Calculated properties

1. Zr(NEtMe)4 adsorbed on Si(111), with one CH3 on each top Si atom, molecular adsorption, coverage 0.65 nm⁻²: r2SCAN+rVV10 (remark: not checked against measurements) Ead (negative values indicate attraction to the surface) -0.66 eV
2. cubic boron monoarsenide, Fe-on-B substitution (Fe_B), net charge +1 e: PBEsol (partly with r2SCAN force constants) + T-matrix (remark: not checked against measurements; from a small supercell, whose images affect the defect strongly) resonance frequency for phonon scattering 3.4 THz
3. interstitial hydrogen in amorphous indium gallium zinc oxide (In:Ga:Zn = 2:1:3), 162-atom supercell, sample 6: HSE06 + transition-state theory with r2SCAN prefactors (remark: a learned potential made the glass; the activation energy is too high, to judge by measurements) activation energy for defect diffusion (charge +1, 100–400 °C) 1.41 eV, log10 of the frequency factor D0 for diffusion in cm²/s, charge +1, 100–400 °C -1.1
4. polar o-Hf0.5Zr0.5O2 with 6.25% of the cations replaced by Al and 1.56% of the O sites left vacant as compensation, (001) film, equibiaxial strain -3%, one SQS realization (Hf15Zr15Al2O63), lowest unconstrained path found for polarization switching in 32 f.u.: DFT (LDA) (remark: not checked against measurements) energy barrier for polarization reversal 31.7 meV per formula unit
5. monoclinic P21/c Hf0.5Zr0.5O2 with 6.25% cation-site La doping and 1.56% of O sites vacant for charge compensation, in-plane lattice fixed to the polar phase's (111) plane at +2% biaxial strain, most stable orientation of this phase, one Hf15Zr15La2O63 special quasirandom structure: DFT-PBEsol (remark: not checked against measurements) computed band gap (counting any defect levels) 3.5 eV
6. gas-phase reaction RuCl3 + H2 → RuHCl2 + HCl: transition-state theory on ωB97M(2)//PBE0-D3(BJ) (remark: not checked against measurements; oxidative addition wasn't searched) log10 k_eff (s⁻¹) per molecule at 100 Pa co-reactant pressure and 200 °C -2.4, log10 k_eff (s⁻¹) per molecule at 100 Pa co-reactant pressure and 300 °C -1.2, log10 k_eff (s⁻¹) per molecule at 100 Pa co-reactant pressure and 400 °C -0.4
7. gaseous MoMeCl4, name: tetrachloro(methyl)molybdenum: ωB97M-V without VV10//ωB97X-D3(BJ) (remark: not checked against measurements) mean static electronic polarizability ⟨α⟩ 17.8 Å^3
8. *CH3C(CH2)O + *O → *CH3C(CH)O + *OH on Ru(0001): harmonic transition-state theory on optB88-vdW//rev-vdW-DF2 (remark: the same calculation in rev-vdW-DF2 missed its lab check on barriers) log10 of the forward rate constant in s⁻¹ at 200 °C, per site at unit coverages 1.0, log10 of the forward rate constant in s⁻¹ at 300 °C, per site at unit coverages 3.3, log10 of the forward rate constant in s⁻¹ at 400 °C, per site at unit coverages 4.9, 300 °C reverse rate constant per site at unit coverages, log10(k/s⁻¹) 5.2
9. surface dissociation step Al(C2H5)2Br* + * → Al(C2H5)2* + Br* on Al/Sc-terminated Al3Sc(111): RPBE//rev-vdW-DF2 (remark: this method puts whole depositions too far uphill) ΔE of reaction with adsorbates at infinite separation -0.19 eV
10. In-Ga-Zn oxide (amorphous, 3:1:2 metal atomic ratio), O atom (bonded to 2 In and 1 Zn; to 3 In and 1 Zn without the defect; 2.90 Å from the defect) at interstitial H (charge +1; as a hydroxyl; nearest metals In at 2.6 Å, In at 2.7 Å, In at 2.7 Å, Zn at 2.9 Å and Ga at 3.0 Å): DFT (r2SCAN) (remark: not checked against measurements; a learned potential made the glass; the structure isn't a minimum in HSE06; without the cell's charged background, about 0.2 eV higher per unit of positive charge; with the core hole its sign may differ) initial-state chemical shift of the O 1s binding energy from its mean in the defect-free film -0.08 eV, initial-state ΔBE(O 1s) vs. the same atom without the defect -0.13 eV
11. α-Al2O3 (R-3c), Y on Al's site, in its lowest form at each charge: hybrid DFT (HSE06) (remark: the supercell may bias an open shell's anisotropy; not checked against measurements) slope of defect formation energy vs. (001) biaxial tensile strain, charge state +1, Fermi level at VBM -339 meV/%, strain derivative of the defect formation energy for uniaxial stress along [100] (tensile strain positive), charge state +1, EF at the VBM, minimum over defect orientations -143 meV/%, maximum strain derivative of the defect formation energy over orientations, uniaxial tension along [100], charge state +1, Fermi level at the VBM -95 meV/%
12. zinc-blende Si0.5Ge0.5 (No. 216), Hf in an interstitial position (Hf_i), ordered phase of the alloy, lowest-energy point on the hopping path: DFT-PBEsol (remark: not checked against measurements) isotropic elastic dipole in charge state +1 with the Fermi level at the VBM (positive for lattice expansion) 7.9 eV
13. Ga-Zn-O in the amorphous phase (Ga:Zn at. ratio 1:1), O atom (neighbours Ga at 1.85 Å (which has 4 O), Ga at 1.86 Å (3 O), Zn at 2.00 Å (5 O); 3.38 Å from the defect) at an O vacancy (charge +1; the missing O was bonded to 2 Ga and 2 Zn; nearest metals Zn at 1.9 Å, Ga at 2.0 Å, Ga at 2.5 Å, Zn at 2.6 Å and Zn at 3.1 Å): DFT (r2SCAN) (remark: not checked against measurements; a learned potential made the glass; this form is never the stable one in HSE06) contact hyperfine parameter for O-17 -27.8 MHz, principal value of A(¹⁷O) with the smallest magnitude -17.4 MHz, principal ¹⁷O hyperfine coupling constant of intermediate magnitude -17.5 MHz, oxygen-17 principal hyperfine parameter A of largest magnitude -48.5 MHz
14. the gas-phase dissociative electron attachment e⁻ + 1,3-C4H6 → CH2CHCCH2⁻ + H, parent molecule: 1,3-butadiene: PBE0-D3(BJ)//ωB97X-D3(BJ) (remark: not checked against measurements) thermodynamic energy threshold E_thr at 0 K 3.48 eV
15. In-Ga-Zn oxide (amorphous, 2:1:1 metal atomic ratio), Zn atom (bonded to 4 O at 1.97 to 2.04 Å), melt-quench model no. 3, without defects: HSE06 on r2SCAN geometries (remark: such values missed their lab check; a learned potential made the glass) C_Q(⁶⁷Zn) 18.5 MHz
16. the gas-phase dissociation TeMeCl⁺ → TeCl⁺ + CH3: ωB97M-V//ωB97X-D3(BJ) (remark: not checked against measurements) D(0 K) 2.78 eV
17. InCl3/fluorinated m-HfO2(-111) (18.3 F nm⁻²), molecular adsorption, coverage 0.76 nm⁻²: r2SCAN+rVV10 (remark: partly dissociated, with a bond stretched by over 18%; the surface is metastable, as it has a lower form; a bond of the surface opens) Bader charge on the adsorbate (net, positive for electron loss) 0.16 e, change in vacuum level on adsorption 0.23 eV
18. W(110) (clean surface), bis(ethylcyclopentadienyl)ruthenium adsorbed on a full inhibitor layer of aniline (bound by aniline → C6H6N* + ½ H2; 2.0 per nm²), 1.48 nm² supercell: transition-state theory on r2SCAN+rVV10 (remark: not checked against measurements; with estimated vibrations) Arrhenius desorption activation energy of the intact molecule at 250 °C 1.00 eV, log10 of the prefactor of molecular desorption in s⁻¹ at 250 °C 18.2, log10(k_des/s⁻¹) for molecular desorption at 150 °C 6.3, log10(k_des/s⁻¹) for molecular desorption at 250 °C 8.6, log10(k_des/s⁻¹) for molecular desorption at 350 °C 10.1
19. In-Ga-O in the amorphous phase (In:Ga at. ratio 1:1), O atom (bonded to 1 In and 2 Ga at 1.82 to 2.15 Å), melt-quench model no. 4, without defects: DFT (r2SCAN) (remark: such values missed their lab check; a learned potential made the glass) electric quadrupole coupling constant C_Q of the O-17 nucleus 5.35 MHz, quadrupolar asymmetry 0.40
20. germanium (No. 227), sheared along [11-2] on (111), cell otherwise free to relax: DFT (r2SCAN) elastic strain energy per atom at a shear strain of 1.4% 0.6 meV/atom, elastic strain energy per atom at a shear strain of 3.5% 4.0 meV/atom, elastic strain energy per atom at a shear strain of 7% 15.4 meV/atom, elastic strain energy per atom at a shear strain of 10.5% 33.3 meV/atom, elastic strain energy per atom at a shear strain of 14% 56.5 meV/atom, elastic strain energy per atom at a shear strain of 17.5% 83.6 meV/atom
21. Ti(C2H5)I3* + H* → TiI3* + C2H6* on γ-TiAl(110) (Al termination): RPBE//rev-vdW-DF2 (remark: a much lower path may exist) transition-state energy relative to the separately adsorbed reactants 1.26 eV
22. amorphous In-Ga-Zn oxide (In:Ga:Zn = 1:1:4), Zn atom (bonded to 3 O; to 4 O without the defect; 2.38 Å from the defect) at an O vacancy holding two H (charge +2; as one H on metal and a hydroxyl; the missing O was bonded to 1 In and 3 Zn; nearest metals Zn at 1.9 Å, Zn at 2.0 Å, Zn at 2.4 Å, In at 2.6 Å and Ga at 3.1 Å): DFT (r2SCAN) (remark: not checked against measurements; a learned potential made the glass; without the cell's charged background, about 0.2 eV higher per unit of positive charge; with the core hole its sign may differ) initial-state chemical shift of the Zn 1s binding energy from its mean in the defect-free film 1.17 eV, initial-state ΔBE(Zn 1s) vs. the same atom without the defect 0.95 eV
23. Na2HgPb intermetallic (No. 63), r2SCAN-optimized geometry, lattice parameters a > b > c: r2SCAN+SOC + Boltzmann transport with a constant relaxation time (remark: the same calculation in r2SCAN missed its lab check on Hall coefficients for a constant mean free path; a component's sign depends on the scattering that is assumed; so anisotropic that a polycrystal's value can lie far from the mean) low-field Hall coefficient R0 for H ∥ a at T = 295 K -2.62 ×10⁻¹⁰ m³/C, ordinary low-field Hall coefficient RH for B ∥ b at 295 K (negative for electrons) 11.8 ×10⁻¹⁰ m³/C, RH (ordinary, B → 0, B ∥ c, T = 295 K, negative if electron-like) 86.1 ×10⁻¹⁰ m³/C, low-field ordinary Hall constant at 295 K, averaged over field directions (positive if hole-like) 31.7 ×10⁻¹⁰ m³/C
24. gas-phase reaction SeH(NHtBu) → SeH + NHtBu: a collision-limit estimate on PBE0-D3(BJ) (remark: not checked against measurements) common logarithm of an upper bound on the high-pressure-limit rate constant in s⁻¹ at 200 °C -5.9, common logarithm of an upper bound on the high-pressure-limit rate constant in s⁻¹ at 300 °C -1.7, common logarithm of an upper bound on the high-pressure-limit rate constant in s⁻¹ at 400 °C 1.2
25. 4H-carborundum, Cr-on-Si substitution (Cr_Si), 4H polytype, charge -2, spin 2, on the quasi-cubic site of Si, about C3v symmetry, nucleus: C with 3 Si at 1.81 to 1.83 Å and 1 Cr at 2.07 Å, 2.07 Å from the atom with the most spin, mean of 3 alike: r2SCAN on HSE06 geometries N↑ − N↓ in the atom's Voronoi cell 0.028 electrons
26. gaseous Ru(PMe3), name: (trimethylphosphine)ruthenium: binary-encounter-Bethe (BEB) theory on Hartree-Fock orbitals with an ωB97M-V threshold (remark: not checked against measurements; Hartree-Fock's electronic state may differ from DFT's) ionization rate constant Kiz for Maxwellian electrons at Te = 2 eV 2.5e-15 m³/s, ionization rate constant Kiz for Maxwellian electrons at Te = 3 eV 1e-14 m³/s, ionization rate constant Kiz for Maxwellian electrons at Te = 5 eV 4e-14 m³/s, ionization rate constant Kiz for Maxwellian electrons at Te = 10 eV 1.5e-13 m³/s
27. alpha-gallium sesquioxide (No. 167), Sn-on-Ga substitution (Sn_Ga), charge state +1, free-carrier scattering neglected, defect concentration 1 × 10²⁰ cm⁻³, directionally averaged: r2SCAN + T-matrix and Boltzmann transport (remark: this method missed its lab check on dopants that give free carriers; the defect's scattering is probably a little low) lattice thermal conductivity reduction at 300 K 3.8 %, increase in inverse thermal conductivity at 300 K 2.4 m K/kW
28. tetragonal tungsten silicide (No. 139): LAK (remark: not checked against measurements) AFS (sum of spin-up and spin-down) 5.69 Å⁻², average Fermi velocity 8.03 ×10⁵ m/s, electronic density of states at the Fermi energy, N(EF) 0.0595 states/(eV atom)
29. chlorine-on-oxygen substitutional defect in InGaZnO4 (amorphous), at an O site originally bonded to Ga at 1.93 Å, Zn at 1.95 Å, Ga at 1.97 Å: hybrid DFT (HSE06) (remark: a learned potential made the glass; not checked against measurements; one site in one model; includes a lasting rearrangement of the glass) E_CBM - E(+1/-1) -0.99 eV
30. the aqueous oxidation of the Ga-As bond of Ga(OH)2(H2O)-AsH2 (a cluster model of GaAs) by H2O2, no further explicit waters, etchant at 1 mol/L, an alternative to the lowest path found, multistep oxidation: ωB97M-V/SMD//B3LYP-D4 (remark: this method missed its lab check; probably too high, as this functional overestimates saddles with a long O-O bond; the metal has fewer neighbors than in many solids, so may react far more easily than its film; the metal may hold too few waters; ωB97M-V's barriers on metals are below measured ones) Gibbs energy of activation at 25 °C taken as the largest increase from the reactants or any preceding minimum 127.1 kJ/mol
31. gas-phase ligand-exchange reaction ScBr3 + SiH3N(CH3)2 → Sc(N(CH3)2)Br2 + SiH3Br: PBE0-D3(BJ)//ωB97X-D3(BJ) (remark: not checked against measurements) ΔrH(298 K) 36.3 kJ/mol
32. Kr-graphene system (single atom, defect-free sheet, no substrate), at the saddle point for passage through the sheet: r2SCAN+rVV10 (remark: bonds of the sheet break open; within the noise) imag. freq. along the path (fixed sheet) 76 cm⁻¹